{"formula": "Ni₆Zn₅Ga", "sg": "P2/m, monoclinic", "xc": "r2SCAN meta-GGA", "shear modulus [GPa]": 73, "Young's modulus [GPa]": 191}